DFT results

r2SCAN run on ZnAlPSe (R3m) finished: mean phonon frequency (Zn) = 149 cm-1, mean phonon frequency (Al) = 306 cm-1, mean phonon frequency (P) = 303 cm-1, mean phonon frequency (Se) = 164 cm-1
r2SCAN+rVV10 run on Mg2GeI6 (P-31m) finished: mean phonon frequency (Mg) = 188 cm-1, mean phonon frequency (Ge) = 109 cm-1, mean phonon frequency (I) = 78 cm-1
r2SCAN+rVV10 run on C4H7ON (P-1) finished: mean phonon frequency (C) = 851 cm-1, mean phonon frequency (H) = 1695 cm-1, mean phonon frequency (O) = 473 cm-1, mean phonon frequency (N) = 731 cm-1
r2SCAN run on 2H-LiNbS2 finished: mean phonon frequency (Li) = 283 cm-1, mean phonon frequency (Nb) = 222 cm-1, mean phonon frequency (S) = 297 cm-1
r2SCAN+rVV10 run on AgIn5Te8 (P-42m) finished: mean phonon frequency (Ag) = 78 cm-1, mean phonon frequency (In) = 114 cm-1, mean phonon frequency (Te) = 101 cm-1
r2SCAN run on Föppl-structure Li2O2 finished: mean phonon frequency (Li) = 415 cm-1, mean phonon frequency (O) = 392 cm-1
r2SCAN run on chalcopyrite In0.5Ga0.5P (I-42d) finished: mean phonon frequency (In) = 124 cm-1, mean phonon frequency (Ga) = 175 cm-1, mean phonon frequency (P) = 305 cm-1
r2SCAN run on Nb3Cr3C (Fd-3m) finished: mean phonon frequency = 272 cm-1, Debye temperature of the mean phonon frequency = 522 K, widest phonon gap = 242 cm-1, zero point energy = 50.6 meV/atom, isochoric specific heat at 298 K = 0.333 J/(g K)